defect chalcopyrite zinc gallium selenide (+1.5% shear strain between [110] and [001]) was studied in optB88-vdW, where its hole eff. mass (directional harmonic avg.) equals 0.281 m_0, its ΔE vs. the undeformed cell equals 0.671 meV/atom and its shear stress equals 0.535 GPa.
A two-dimensional crystal of vanadium(V) oxide (V2O5) (+2.4% uniaxial strain along a shortest lattice vector) was studied in GGA-PBE, where its conduction-band effective mass equals 2.15 m_0.
Within GGA-PBEsol, Ta2AlN3 (P-6) (remark: doubtful) is found to have a density of states within about 0.2 eV of the Fermi energy of 0.086 states/eV per atom.
Within GGA-PBE, Ti4C3N (R-3m) (+1.5% biaxial strain in the (0001) plane, other dimensions held) is found to have an average nearest-neighbour interatomic distance of 2.159 angstrom, a distance from titanium to the closest atom in its first coordination shell of 2.143 angstrom and a longest Ti bond length in the first coordination shell of 2.205 angstrom.
Hf3Ni2Si3 (Cmcm) was studied in PBE+SOC, where its density of states within about 0.4 eV of the Fermi energy equals 0.479 states/eV per atom.
Within GGA-PBE, MgScAgTl (F-43m) is found to have a lowest zone-center optical phonon frequency (negative if imaginary) of 77.44 cm⁻¹.
Within PBE+D3(BJ), WMoS4 (C2/m) (at 1.5 GPa) is found to have a longest W bond length in the first coordination shell of 2.400 angstrom and a volumetric strain of -2.611 %.
ordered In0.2Ga0.4Al0.4Sb (Cm) was studied in DFT-LDA, where its conduction-band effective mass equals 0.03 m_0.
ordered AlP0.25Sb0.25As0.5 (I-4) (+0.8% biaxial strain in the (110) plane) was studied in r2SCAN meta-GGA, where its theoretical minimum vertical band gap equals 1.402 eV.
Within PET-MAD-S 1.6 (machine-learned potential), high quartz (silica) is found to have a lowest zone-center optical phonon frequency (negative if imaginary) of -78.48 cm⁻¹.
Within GGA-PBEsol, Ge4Si3C (P3m1) is found to have a density of states within about 0.2 eV of the Fermi energy of 0.112 states/eV per atom.
Within MACE-MPA-0 (machine-learned potential), SrSnSe3 (P63mc) is found to have a ΔH_f of -0.9 eV per atom.
Within GGA-PBEsol, zinc silicon nitride (ZnSiN2) (P3m1) is found to have a C13 of 83.99 GPa, a C33 of 394.2 GPa and a C44 of 73.41 GPa.
A two-dimensional crystal of HfVS4 (-1.6% uniaxial strain in its plane, at right angles to a shortest lattice vector) was studied in GGA-PBE, where its density of states within about 0.2 eV of the Fermi energy equals 0.471 states/eV per atom, its spin polarisation near the Fermi level equals 92.14 %, its largest local spin magnetic moment μ_spin equals 1.054 Bohr magnetons, its ΔE vs. the undeformed cell equals 2.077 meV/atom and its 2D uniaxial stress σ (positive in tension) equals -1.180 N/m.
Within GGA-PBEsol, dinickel germanide (Ni2Ge) (P63/mmc) is found to have a ΔH_f of -0.3 eV per atom. As measured, Ni2Ge (Pnma) has a formation enthalpy of -110.1 kJ/mol.
Within GFN1-xTB (tight binding), GaAl5PAs5 (P3m1) (-0.75% biaxial strain in the (0001) plane) is found to have a ΔE vs. the undeformed cell of 1.035 meV/atom and a mean in-plane stress σ_∥ (positive = tensile) of -1.101 GPa.